Computed values

Task: estimate the r²SCAN result for a freestanding (111) thin film (t = 3.01 nm) of intermetallic RuAl [Pm-3m, #221] (35 atomic layers, Al-terminated on both sides, T = 300 K, transport along [10-1], projected onto atomic spheres).
Answer: G_surf/G_total (ballistic, surface states having over 75% of their weight within 5 Å of the surface) 4 %

Q: What does r²SCAN give for a freestanding (110) thin film (t = 2.96 nm) of Al [Fm-3m, #225] (decomposed using atomic-sphere projections, conduction along [1-10] at 300 K, film of 21 atomic planes)?
A: The G_surf/G_total (ballistic, surface states having over 75% of their weight within 5 Å of the surface) is 0.0 %.

Task: estimate the r²SCAN result for a freestanding (110) thin film (t = 3.06 nm) of Au [Fm-3m, #225] (decomposed using atomic-sphere projections, conduction along [1-10] at 300 K, film of 21 atomic planes).
Answer: G_surf/G_total (ballistic, surface states having over 75% of their weight within 5 Å of the surface) 0.0 %

Task: estimate the GGA-PBEsol result for a freestanding (0001) thin film (t = 2.97 nm) of Co [P63/mmc, #194] (decomposed using atomic-sphere projections, conduction along [11-20] at 300 K, film of 15 atomic planes).
Answer: G_surf/G_total (ballistic, surface states having over 75% of their weight within 5 Å of the surface) 5 %